First-principles data

With r2SCAN meta-GGA, we obtain for a Ga atom (bonded to 5 O; 2.76 Å from the defect) at interstitial H (charge -1; as H on metal; nearest metals Ga at 1.6 Å, Ga at 2.0 Å, Ga at 2.8 Å, In at 3.2 Å and In at 3.2 Å) in amorphous oxide of In and Ga in the atomic ratio 1:1 (remark: not checked against measurements; a learned potential made the glass; usually not the lowest form at this charge; without the cell's charged background, about 0.2 eV higher per unit of positive charge; with the core hole its sign may differ) an initial-state chemical shift of the Ga 1s binding energy from its mean in the defect-free film of -0.15 eV and an initial-state gallium 1s core-electron binding energy minus that of the same atom without the defect of -0.03 eV.
Calculations on N in place of one Mo atom 4.6 Å below the Mo(100) surface (N relaxes off the site) with r2SCAN+rVV10 on rescaled rev-vdW-DF2 geometries (remark: the same calculation in rev-vdW-DF2 missed its lab check on pure metals) yield a substitution energy of N for Mo (N referenced to gas-phase NH3 minus 3/2 H2, Mo to solid Mo) of 2.72 eV.
With transition-state theory on r2SCAN+rVV10, we obtain for the reaction [C4H12NSi]H* + Ru(EtCp)2 → [C4H12NSi]Ru(EtCp)* + EtCpH (Ru(EtCp)2 = bis(ethylcyclopentadienyl)ruthenium) at a full inhibitor layer of bis(dimethylamino)dimethylsilane (bound by SiMe2(NMe2)2 + 2 H* → SiC4H13N* + C2H7N; 2.0 per nm²) on amorphous WO3 with 4.1 OH per nm² (a model of tungsten's native oxide) (1.46 nm² cell, gas at 10 Pa) (remark: not checked against measurements; a structure isn't fully relaxed; from a constrained structure, not a true saddle; one patch of a glass that a learned potential made; the final products' energy is unknown; with estimated vibrations) a log10 of the net turnover frequency in s⁻¹ at 150 °C, neglecting competing reactions of -49.8, a log10 of the net turnover frequency in s⁻¹ at 250 °C, neglecting competing reactions of -40.5 and a log10 of the net turnover frequency in s⁻¹ at 350 °C, neglecting competing reactions of -34.2.
Calculations on Si-N bond scission by aqueous H2SO4 in Si(NHSiH3)2(OH)-NHSiH3 (a model cluster for Si3N4) (1 M pre-complexed etchant, +3 explicit H2O, associative route) with ωB97M-V/SMD//B3LYP-D4 (remark: this method missed its lab check; ωB97M-V's Si-N barriers are far below those from measured etch rates) yield a Gibbs energy of activation at 25 °C taken as the largest increase from the reactants or any preceding minimum of 19.1 kJ/mol and a base-10 logarithm of the per-bond Eyring rate in s⁻¹ at 25 °C and a pre-associated etchant concentration of 1 mol L⁻¹ of 9.5.
Calculations on the gas-phase dissociation Zn(iPr)2⁺ → Zn(iPr) + iPr⁺ with ωB97M-V//ωB97X-D3(BJ) (remark: not checked against measurements) yield a dissociation energy (T = 0 K) of 2.10 eV.
Calculations on F-atom loss from the weakly bound gas-phase complex CHFBrI⁻ to give CHBrI⁻ with ωB97M-V//ωB97X-D3(BJ) (remark: not checked against measurements) yield a dissociation energy (T = 0 K) of 4.07 eV.
Calculations on gaseous IrCp(CO)(PF3) (name: carbonyl(cyclopentadienyl)(trifluorophosphine)iridium) with ωB97X-D3(BJ) yield a min. Ir-C distance (centre to ligand) of 1.857 Å, a longest Ir(center)–C(ligand) distance of 2.290 Å, an Ir-P internuclear distance of 2.130 Å, a ∠C–Ir–Cp of 136 deg, a C–Ir–P angle of 89 deg and an angle subtended at Ir by the cyclopentadienyl ring centre and the P atom of 135 deg.
Calculations on β-Ga2O3 (C2/m) with Ce on 4.17% of the Ga sites (1.6×10²¹ cm⁻³) (periodic array of neutral dopants, site beside 6 O, at the undoped r2SCAN lattice, site symmetry m, no spin-orbit coupling) with LAK on r2SCAN geometries (remark: not checked against measurements; dopant states pin the Fermi level, so the carrier count is an estimate) yield a mean energy of the lowest majority-spin Ce f level in the conduction band (above the valence band edge) of 3.76 eV, a bottom of the lowest majority-spin Ce f level in the conduction band (above the valence band edge) of 3.75 eV, a top of the lowest majority-spin Ce f level in the conduction band (above the valence band edge) of 3.81 eV, a filling of the lowest majority-spin Ce f level in the conduction band of 83 % and a share on Ce of the lowest majority-spin Ce f level in the conduction band of 97 %.
With r2SCAN+rVV10, we obtain for wz-Al0.75Sc0.25N:Ca,Ti with 8.33% Ca and 8.33% Ti as percentages of all cation sites (cell and ions relaxed to zero stress, single Al28Sc12Ti4Ca4N48 SQS cell) a static k value perpendicular to the c-axis at fixed strain of 10.20 and a static dielectric constant parallel to c at constant strain, ε∥^S of 14.17.
Calculations on a free-standing (110)-cut membrane of rutile-structured TiO2 (P42/mnm) comprising 4 cationic layers (2×1 supercell, 2 HCl adsorbed on each surface per 38 Å² cell) with one-shot HSE06 on r2SCAN+rVV10 orbitals and geometries (remark: not checked against measurements; these methods wrongly put other TiO2 phases below rutile) yield an energy with respect to bulk rutile (P42/mnm) and gas-phase HCl at 0 K of -37.4 meV per cation.
Calculations on one impact of a neutral 25 eV He atom on bare W(100) surface (incident along the normal, on a line that passes 0.70 Å from W at the top and 1.57 Å from W 1.5 Å below the top, slab at 0 K, at the moment of the greatest force on the projectile) with r2SCAN molecular dynamics (remark: one trajectory, not a mean) yield a F_net on the projectile of 68.6 eV/Å, a distance from the impinging particle to its closest tungsten neighbor of 1.09 Å, a projectile depth below the topmost host atom (negative if above) of -0.75 Å and a kinetic energy carried by the projectile of 9.94 eV.
Calculations on an O atom (bonded to 3 In and 1 Zn; to 2 In and 1 Zn without the defect; 2.97 Å from the defect) at an O vacancy holding one H (charge -1; as H on metal; the missing O was bonded to 3 In; nearest metals In at 1.5 Å, In at 2.1 Å, In at 2.4 Å, Zn at 2.4 Å and In at 3.6 Å) in amorphous oxide of In and Zn in the atomic ratio 2:1 with HSE06 on r2SCAN geometries (remark: such values missed their lab check; a learned potential made the glass; it may ionize in a larger cell; metals trap two of the electrons, and in HSE06 such forms are almost never as stable as charge +1; includes a lasting rearrangement of the glass) yield a ¹⁷O QCC (C_Q) of -1.55 MHz.